Calculated properties

HfZrS<sub>4</sub> (P2/m, No. 10), -0.8% (001) biaxial strain by r²SCANh -> theoretical minimum direct band gap 1.873 eV
Ga<sub>7</sub>NSb<sub>6</sub> (I-4m2, No. 119), fixed Ga<sub>7</sub>NAs<sub>6</sub> cell by r2SCAN -> mean density of states in a window of roughly ±0.4 eV centred on E<sub>F</sub> 0.083 states/eV per atom
Cd<sub>2</sub>Hg<sub>4</sub>STe<sub>5</sub> (P3m1, No. 156) by r2SCAN -> lowest ω<sub>opt</sub>(Γ) (< 0 if imaginary) 13.66 cm⁻¹
NbAuLi (Cmme, No. 67), under an applied pressure of 6 GPa by PBEsol -> mean density of states in a window of roughly ±0.2 eV centred on E<sub>F</sub> 0.495 states/eV per atom
γ-InSe (R3m, No. 160) by rev-vdW-DF2 -> atomic volume 29.9 Å^3/atom
LuVN<sub>2</sub> (P6<sub>3</sub>/mmc, No. 194), fixed LuNbN<sub>2</sub> cell by HSE06 -> theoretical minimum direct band gap 0.564 eV
pyrite-type PbO<sub>2</sub>, shear strain of +4.5% between the [110] and [001] directions by SG4 -> lowest ω<sub>opt</sub>(Γ) (< 0 if imaginary) -52.36 cm⁻¹
Ca<sub>2</sub>PCl (R-3m, No. 166) by PBEsol -> C<sub>13</sub> 21.90 GPa, C<sub>33</sub> 56.12 GPa, C<sub>44</sub> 21.07 GPa, ν (Hill average) 0.248, longitudinal acoustic velocity (polycrystalline average) 5.337 km s⁻¹, polycrystalline transverse sound velocity 3.090 km s⁻¹
SrCd2F6 (P-31m) by WC -> theoretical band gap 4.05 eV
PbSnSTe (C2/m, No. 12) by PBEsol -> ΔE<sub>f</sub> -0.40 eV atom⁻¹
Ge<sub>2</sub>ZrTiO<sub>8</sub> (Cmm2, No. 35), fixed Hf<sub>2</sub>ZrTiO<sub>8</sub> cell by DD-RSH-CAM -> theoretical minimum direct band gap 4.462 eV
Cd₂Hg₂SSeTe₂ (Cmm2) by r2SCAN -> ΔE<sub>f</sub> -0.42 eV atom⁻¹
BaSb<sub>2</sub>Al<sub>2</sub>O<sub>7</sub> (R32, No. 155), under uniaxial strain of +1.2% in the [11-20] direction by PBEsol -> ε<sub>s</sub> 9.3
Nb<sub>2</sub>Co<sub>2</sub>NiAl (P2/m, No. 10) by vdW-DF-cx -> mean density of states in a window of roughly ±0.4 eV centred on E<sub>F</sub> 0.887 states/eV per atom
Hf<sub>2</sub>Ta<sub>3</sub>N<sub>4</sub> (P-3m1, No. 164) by r²SCAN+SOC -> mean density of states in a window of roughly ±0.2 eV centred on E<sub>F</sub> 0.323 states/eV per atom
PtPd<sub>3</sub>Mn<sub>4</sub> (I4/mmm, No. 139), under uniaxial strain of -1.2% in the [100] direction by r2SCAN -> total magnetic moment per atom 0.00 Bohr magnetons per atom